Simulation summary

Ca3NiVO6 in R-3c by hybrid DFT (HSE06) (remark: doubtful: the run may have ended in a false, metastable or unconverged electronic or spin state) -> magnetic moment 0.09 μB/atom
MnPd4Pt in C2/m by rVV10 -> magnetic moment 0.00 μB/atom
CuCoAl in P-62m, on the lattice of TiCoAl by DFT (PBEsol) -> magnetic moment 0.11 μB/atom
vanadium monotelluride (VTe) in Cmcm, -1.2% uniaxial deformation along [100] by hybrid DFT (HSE06) -> magnetic moment 0.00 μB/atom